* wurtzite AlN with Zn on 16.7% of the cation sites and Si on 16.7% of the cation sites, (0001) film at +3% biaxial strain, one quasi-random Al32Zn8Si8N48 cell, uniform polarization reversal through the layered hexagonal structure: LDA (remark: the same calculation in r2SCAN+rVV10 missed its lab check; real films switch at far lower fields) forward-switching intrinsic E<sub>c</sub>, from the steepest gradient of the energy–polarization path 28.6 MV/cm, intrinsic switching field from the maximum slope of the energy path, backward 28.7 MV/cm
* gas-phase dissociative ionization e⁻ + ScEt3 → ScEt2 + C2H5⁺ + 2 e⁻: CCSD(T)//ωB97X-D3(BJ) (remark: not checked against measurements) thermochemical threshold at 0 K 11.16 eV
* amorphous Ga-Zn oxide (Ga:Zn = 1:5), O atom (bonded to 1 Ga and 3 Zn; 3.31 Å from the defect) at an O vacancy (charge +2; the missing O was bonded to 4 Zn; nearest metals Zn at 2.1 Å, Zn at 2.4 Å, Zn at 2.5 Å, Zn at 2.5 Å and Zn at 3.0 Å): r2SCAN (remark: not checked against measurements; a learned potential made the glass; without the cell's charged background, about 0.2 eV higher per unit of positive charge; with the core hole its sign may differ) initial-state oxygen 1s core-electron binding energy minus its mean value in the film without defects 0.28 eV, change in the atom's initial-state O 1s binding energy on introducing the defect 0.14 eV
* Cl-for-O substitution in amorphous In-Zn oxide with 1 In to every 5 Zn: HSE06 (remark: a learned potential made the glass; not checked against measurements; the sites that gave a value needn't be typical) std. dev. of ΔE<sub>r</sub> among sites (O vacancy filling, reactant ½Cl<sub>2</sub>, charge state 0 to +1, Fermi level at the CB minimum) 0.28 eV, std. dev. of ΔE<sub>r</sub> among sites (O vacancy filling, reactant ½Cl<sub>2</sub>, charge state +2 to +1, Fermi level at the CB minimum) 0.39 eV
* α-cristobalite SiO2(101) with 4.9 single silanols per nm², reaction O-TiBr3* + H2O → O-TiBr2(OH)* + HBr (co-reactant's ligand exchange; following O-H* + TiBr4 → O-TiBr3* + HBr; the grafted Ti is bonded to one O of the surface), 1.63 nm² cell: r²SCAN+rVV10 (remark: charges from the smooth valence density) effective Bader charge at the TS geometry of the Ti atom taking part in the reaction 2.09 e, effective Bader charge at the TS geometry of the Br atom taking part in the reaction -0.58 e
* amorphous phase of In-Ga-Zn-O with 2:3:1 cation stoichiometry, H atom (neighbours Ga at 1.61 Å (which has 3 O), Zn at 2.03 Å (4 O); nearest O at 2.51 and 2.53 Å) at an O vacancy holding one H (charge +1; as H on metal; the missing O was bonded to 2 Ga and 1 Zn; nearest metals Ga at 1.7 Å, Ga at 1.7 Å, Zn at 2.6 Å, Ga at 3.5 Å and Zn at 3.5 Å): r2SCAN (remark: such values missed their lab check, which had only other elements; a learned potential made the glass; includes a lasting rearrangement of the glass) ²H C_Q 0.066 MHz, electric-field-gradient (EFG) asymmetry η 0.12
* bond-breaking step MoF<sub>5</sub>* → MoF<sub>4</sub>* + F* on aluminum-precovered molybdenum (110), 14.3 Al nm⁻², 1.12 nm² cell: r²SCAN+rVV10//rev-vdW-DF2 (remark: the same calculation in rev-vdW-DF2 missed its lab check on clean surfaces' barriers; an adsorbed state may be short-lived; it may split as it lands) activation energy from the adsorbed reactant 0.05 eV
* CoSi2 [Fm-3m], neutral Si vacancy, removed Si referred to the pure element: r²SCAN+rVV10 on rescaled r²SCAN geometries (remark: not checked against measurements) ΔE<sub>f</sub> 2.45 eV
* hydroxylated bixbyite In2O3(111), with 3.4 bridging OH per nm², O atom (in C2H6InO3; bonded to 2 O) of the adsorbed product of the step O-InMe2* + O3 → O-InMe(CH2-OOOH)* (earlier: InMe3 binds at O-H and loses Me as CH4), coverage 0.56 per nm²: PBEsol ΔSCF on r²SCAN+rVV10 geometries (remark: its lab check passed, but had no case like this; the product may have lower forms; less sure, as electrons probably drifted into a level that the hole pulls down) binding energy E<sub>b</sub> of the oxygen 1s level with respect to the vacuum level of the surface without adsorbates (calibrated to one measured line) 539.06 eV, O 1s binding energy shift relative to the substrate peak 5.01 eV
* [Sc(C<sub>6</sub>H<sub>4</sub>O<sub>2</sub>)(OH)(H<sub>2</sub>O)<sub>3</sub>]⁰(aq), distorted octahedral, singlet, ligand bound by 2 phenolic O; ligand, in any protonation state: catecholate: ωB97M-V/SMD//B3LYP-D4 with no outer waters Sc charge in Knizia's intrinsic atomic orbital scheme 1.37 e, summed intrinsic-atomic-orbital charge over the catecholate ligand -1.31 e, mean IAO partial charge on the H₂O ligands 0.16 e, net IAO charge on coordinated hydroxide -0.55 e, partial charge on the most positive H atom from intrinsic atomic orbital analysis 0.438 e
* ruthenium aluminide [Pm-3m, no. 221], random substitution of aluminum by tin, 25.0 per 100 lattice sites, or 50% of the Al sites, atoms at rest, averaged over directions: r²SCAN + Kubo-Greenwood on PBEsol geometries (remark: the extrapolation to zero broadening is over 20% unsure) electrical resistivity in the T → 0 limit 3.8 μΩ-cm, ratio of residual resistivity ρ<sub>0</sub> to defect content 0.15 μΩ cm per % of sites
* WN [Pm-3m], C migration by the interstitial mechanism, on the way C takes a site of N and pushes that atom out: r2SCAN (remark: not checked against measurements; a lower path may have been missed; reaching this path from the most stable site may cost more) E<sub>m</sub> (3D diffusion, without ZPE) 5.69 eV, activation barrier for 3D migration including zero-point vibrational energy 5.68 eV
* (001) SrTiO<sub>3</sub>/CaTiO<sub>3</sub> perovskite SL, 3 and 1 cation planes in turn, stress-free, space group Pmc21, pseudocubic axes a ≤ b: PBEsol (remark: the same calculation in r2SCAN+rVV10 missed its lab check; the cell is polar, so this may be a frozen ferroelectric's response; omits the quantum motion that keeps real SrTiO3 non-polar) wavenumber of the soft transverse optical phonon polarised along a 55 cm⁻¹, soft phonon frequency for polarization along b 55 cm⁻¹, soft-mode frequency (E ∥ c) 47 cm⁻¹, ratio of the soft-mode dielectric strength to the ionic permittivity along a 0.13, relative weight of the soft mode in the phonon part of the permittivity (E ∥ b) 0.13, fractional soft-mode contribution to ε<sub>ion</sub> along c 0.57
* the reaction SiH2Cl2* → SiHCl2* + H* on Ni/Si-terminated NiSi(111) precovered with 0.6 iPr-dad per nm², 1.54 nm² cell, iPr-dad: 1,4-diisopropyl-1,4-diazabutadiene: RPBE//rev-vdW-DF2 reverse activation barrier from the separately adsorbed products 1.61 eV, transition-state energy referenced to the vapour-phase reactant 0.61 eV
* aqueous conversion of [Pb(C2H3O2)2(H2O)] (roughly square pyramidal, singlet, ligand bound by 4 carboxyl O) to [Pb(C2H3O2)2(H2O)2] (pentagonal pyramidal, singlet, ligand bound by 4 carboxyl O), balanced by liquid water; ligand, in any protonation state: acetate: LC-ωPBE-D3(BJ)/SMD//B3LYP-D4 with no outer waters (remark: not checked against measurements) ΔG°(25 °C) 15.5 kJ/mol
* threefold-coordinated Ge atom bonded to two Ge and one O, close to the SiO<sub>2</sub>/Ge(001) interface, 0.6 Å into the Ge from interface 1, total charge 0, reaction: Ge• + HCl → Ge-Cl + H: r²SCAN + harmonic transition-state theory (remark: one path at one site in one model; a route with other bond changes is lower; the released atom ends up bonded, not free; an end point may not be fully relaxed; may include a change elsewhere in the stack; more than one step, with one saddle converged; only H's modes are counted; no tunnelling; not checked against measurements) reverse H/D kinetic isotope effect at 125 °C 2.6, reverse H/D kinetic isotope effect at 400 °C 1.9
* amorphous InGaZnO4 of low density (5.24 g/cm³), H atom (neighbours Zn at 1.72 Å (which has 3 O), In at 1.84 Å (4 O); nearest O at 2.89 and 2.90 Å) at an O vacancy holding two H (charge 0; as two H on metals; the missing O was bonded to 1 In, 1 Ga and 1 Zn; nearest metals Ga at 1.7 Å, Zn at 2.0 Å, In at 2.6 Å, Zn at 3.0 Å and In at 3.6 Å): r2SCAN (remark: such values missed their lab check, which had only other elements; a learned potential made the glass; includes a lasting rearrangement of the glass) ²H C_Q 0.064 MHz, electric-field-gradient (EFG) asymmetry η 0.30
* wurtzite BeO [P63mc], B on Be's site, charge -3, atom: Be with 3 O at 1.62 to 1.70 Å, 1 B at 1.77 Å and 2 Be at 2.12 to 2.28 Å, 1.8 Å from the defect: r2SCAN ground-state Bader charge of Be 1.66 e, Δq<sub>Bader</sub>(Be) relative to the pristine bulk -0.06 e
* InAl3As4 [P-43m], H on As's site, an ordered alloy: HSE06 highest stable defect charge state 2 e, lowest stable charge state -2 e
* single Al adatom at an A-type step on Al(111) with 50% Sb in the edge row, at every other site: transition-state theory on PBEsol with r²SCAN+rVV10's prefactor (remark: the same calculation in r2SCAN+rVV10 missed its lab check on barriers; the adatom is metastable, as it's lower once it enters or rearranges the surface; the added element's arrangement is assumed) step-down hop rate per path at 25 °C 23000 s⁻¹, step-down hop rate per path at 100 °C 990000 s⁻¹, step-down hop rate per path at 250 °C 7.2e+07 s⁻¹, step-down hop rate per path at 400 °C 7.8e+08 s⁻¹
* TiBr<sub>3</sub>Cl + HCl → TiBr<sub>2</sub>Cl<sub>2</sub> + HBr protolysis transition state in the gas phase, singlet path: ωB97X-D3(BJ) r_Ti–Br (breaking bond) 2.64 Å, order of the breaking titanium-bromine bond from Mayer analysis 0.65, r_H–Cl (breaking bond) 1.54 Å, order of the breaking hydrogen-chlorine bond from Mayer analysis 0.46, length of the forming Ti–Cl bond 2.43 Å, Mayer bond order of the incipient Ti···Cl bond 0.69
* MgZnSe<sub>2</sub> [P-4m2, no. 115], Sn<sub>Zn</sub>, an ordered alloy: r²SCAN+rVV10 with HSE06 band edges (remark: such peaks were too low in GaN) free-to-bound emission peak (radiative hole capture, initial q = 0) 1.19 eV
* gas-phase dissociative ionization e⁻ + TeH(NHtBu) → Te(NHtBu) + H⁺ + 2 e⁻: B2GP-PLYP-D3(BJ)//ωB97X-D3(BJ) (remark: not checked against measurements) thermochemical threshold at 0 K 16.01 eV
* NO/Si(111):Cl, with each top-layer Si bonded to a single Cl, coverage 0.87 per nm², reacted: its N on 2 Si, its O on 1 Si, inserted into a surface bond, and in the surface 1 Si-Si bond opened: r²SCAN+rVV10 (remark: not checked against measurements; other products may be lower) ΔE<sub>ads</sub>, reactive, from the gas phase (exothermic < 0) -0.23 eV